Computed values

We ran derived from AMSET without the carriers' screening of phonons (r2SCAN's bands fitted to HSE06's, with spin-orbit coupling), and from the phonons' Boltzmann equation (r2SCAN+rVV10) on gold monosulfide (C2/m, #12) (temperature: 300) and found that its dimensionless figure of merit at 600 K, optimized over hole concentration, with the phonon thermal conductivity scaled from 300 K is 0.27.

When CuISeTe (P21/c, #14) (temperature: 300) is calculated with derived from AMSET without the carriers' screening of phonons (r2SCAN's bands fitted to HSE06's, with spin-orbit coupling), and from the phonons' Boltzmann equation (r2SCAN+rVV10), the dimensionless figure of merit at 600 K, optimized over hole concentration, with the phonon thermal conductivity scaled from 300 K is 0.78.

We ran derived from AMSET without the carriers' screening of phonons (r2SCAN's bands fitted to HSE06's, with spin-orbit coupling), and from the phonons' Boltzmann equation (r2SCAN+rVV10) on Ge4STe3 (R-3m, #166) (temperature: 300) and found that its dimensionless figure of merit at 600 K, optimized over hole concentration, with the phonon thermal conductivity scaled from 300 K is 0.83.